HSE06+D3(BJ) run on Pt2Se3Te [P3m1], at 2 GPa finished: electronic DOS in a window of about ±0.2 eV centered on the Fermi energy = 0.216 states/eV per atom
SCAN+rVV10 run on Hf2ZnN [P63/mmc, hexagonal], under an applied pressure of 3 GPa finished: volume = 14.8 Å^3/atom
Stillinger-Weber (force field) run on Hg3Zn3S4Te2 [Cm, monoclinic] finished: Debye temperature from elastic constants = 232.0 K
N12 run on Nb2IrPd [P4/mmm] finished: in-plane ρ_0 × λ (⊥ c) = 5.960 10⁻¹⁶ Ω m², ρλ figure of merit for c-axis transport = 8.880 10⁻¹⁶ Ω m²
r²SCAN run on ilmenite ZnSnO3, +2.4% [0001] uniaxial strain finished: energy relative to the unstrained structure = 3.726 meV/atom, applied uniaxial stress (σ > 0 for tension) = 4.386 GPa
LDA run on LiGaTe2 [R-3m, rhombohedral] finished: electronic DOS in a window of about ±0.2 eV centered on the Fermi energy = 0.392 states/eV per atom, average band velocity magnitude at E_F = 4.707 10⁵ m/s
r²SCAN run on CaIr2SiP [I4mm, tetragonal], lattice fixed to that of CaCo2SiP finished: phonon-limited basal-plane resistivity at 300 K = 20.45 micro-ohm cm, c-axis ρ_e-ph at 300 K = 10.17 micro-ohm cm, λ_ep = 0.359, electron MFP at 300 K = 11.51 nm
r2SCAN+D4 run on In2GaAlP4 [Cm, monoclinic], biaxial ε_∥ = -3.6%, (100) plane finished: volume = 21.6 Å^3/atom
PBEsol run on Na2AgAuF8 [Fmmm, orthorhombic] finished: Voigt–Reuss–Hill shear modulus = 17.32 GPa, VRH Young's modulus = 44.28 GPa, highest phonon frequency at q = 0 for the cell used in the calculation = 574.5 cm^-1, mixing energy relative to NaAgF4 and NaAuF4 in the I4/mcm structure = 0.848 meV/atom, Hill-averaged Poisson ratio = 0.278, polycrystalline longitudinal sound velocity = 3.341 km/s
r²SCAN run on BaSr2CaSe4 [P2/m, monoclinic] finished: ε_∞ (isotropic average) = 4.832, orientationally averaged refractive index in the long-wavelength limit = 2.198
PET-OMAD-S (machine-learned potential) run on GaAlAsBi [P3m1, trigonal] finished: elastic tensor component C44 = 13.84 GPa, Hill-averaged Poisson ratio = 0.320, polycrystalline longitudinal sound velocity = 3.583 km/s, S-wave velocity of the polycrystalline material = 1.845 km/s, Debye temperature from elastic constants = 205.2 K
r2SCAN+SOC run on ScTe [P63/mmc], +0.8% biaxial strain in the (0001) plane finished: electronic DOS in a window of about ±0.2 eV centered on the Fermi energy = 0.599 states/eV per atom, energy relative to the unstrained structure = 0.864 meV/atom, mean in-plane stress σ_∥ (positive = tensile) = 0.690 GPa